Simulation summary

crystal	system	method	remark	isotropic part of the ⁶⁷Zn hyperfine interaction [MHz]	⁶⁷Zn HFC tensor principal value of least magnitude [MHz]	⁶⁷Zn hyperfine coupling A_yy (intermediate-magnitude principal value) [MHz]	largest-magnitude principal value of the ⁶⁷Zn hyperfine tensor [MHz]
amorphous mixed oxide of indium, gallium and zinc in the atomic proportions 4:2:3	Zn atom (neighbours O at 1.88, 1.93 and 2.01 Å; nearest metal In at 2.66 Å; 1.86 Å from the defect) at an O vacancy holding one H (charge 0; as H on metal; the missing O was bonded to 2 In and 1 Zn; nearest metals Zn at 1.9 Å, In at 1.9 Å, In at 2.9 Å, In at 2.9 Å and Ga at 3.2 Å)	DFT (r2SCAN)	not checked against measurements; a learned potential made the glass; the isotropic part lacks core polarization; this form is never the stable one in HSE06	176	163	166	201
gallium zinc oxide (amorphous, 1 Ga per 5 Zn)	Zn atom (neighbours O at 1.93, 1.96 and 1.98 Å; H at 1.76 Å; nearest metal Ga at 2.97 Å; 1.76 Å from the defect) at an O vacancy holding one H (charge 0; as H on metal; the missing O was bonded to 2 Ga and 1 Zn; nearest metals Ga at 1.8 Å, Ga at 1.8 Å, Zn at 1.9 Å, Zn at 3.3 Å and Zn at 3.4 Å)	DFT (r2SCAN)	not checked against measurements; a learned potential made the glass; it may ionize in a larger cell; the isotropic part lacks core polarization; this form is never the stable one in HSE06	-8.3	-5.6	-8.5	-10.8
InGaZnO₄ with an amorphous structure	Zn atom (neighbours O at 1.97, 1.97, 1.99 and 1.99 Å; nearest metal Zn at 2.84 Å; 4.66 Å from the defect) at an O vacancy holding one H (charge 0; as H on metal; the missing O was bonded to 1 In, 1 Ga and 2 Zn; nearest metals Ga at 2.0 Å, Zn at 2.2 Å, In at 2.3 Å, Zn at 2.4 Å and In at 3.5 Å)	HSE06 on r2SCAN geometries	not checked against measurements; a learned potential made the glass; it may ionize in a larger cell; the isotropic part lacks core polarization; this form is never the stable one in HSE06	25.5	24.7	24.8	26.9
gallium zinc oxide (amorphous, 2 Ga per 1 Zn)	Zn atom (neighbours O at 1.96, 1.98, 2.01 and 2.05 Å; nearest metal Ga at 2.71 Å; 6.53 Å from the defect) at an O vacancy holding one H (charge 0; as H on metal; the missing O was bonded to 2 Ga and 1 Zn; nearest metals Ga at 1.6 Å, Zn at 1.8 Å, Ga at 3.0 Å, Zn at 3.3 Å and Ga at 3.4 Å)	LAK on r2SCAN geometries	not checked against measurements; a learned potential made the glass; the isotropic part lacks core polarization; this form is never the stable one in HSE06	3.5	3.0	3.7	3.9